[binary-encounter-Bethe (BEB) theory on Hartree-Fock orbitals with an ωB97M-V threshold] gaseous SbCl3(NMe3), name: trichloro(trimethylamine)antimony (remark: not checked against measurements): Maxwellian electron-impact ionization rate coefficient at T_e = 2 eV = 4.9e-16 m³/s, Maxwellian electron-impact ionization rate coefficient at T_e = 3 eV = 4.2e-15 m³/s, Maxwellian electron-impact ionization rate coefficient at T_e = 5 eV = 2.9e-14 m³/s, Maxwellian electron-impact ionization rate coefficient at T_e = 10 eV = 1.6e-13 m³/s
[binary-encounter-Bethe (BEB) theory on G0W0 levels//ωB97X-D3(BJ)] gaseous GeF(OH)3, name: fluorotrihydroxygermane (remark: not checked against measurements): Maxwellian electron-impact ionization rate coefficient at T_e = 2 eV = 5.9e-17 m³/s, Maxwellian electron-impact ionization rate coefficient at T_e = 3 eV = 7.8e-16 m³/s, Maxwellian electron-impact ionization rate coefficient at T_e = 5 eV = 7.2e-15 m³/s, Maxwellian electron-impact ionization rate coefficient at T_e = 10 eV = 4.9e-14 m³/s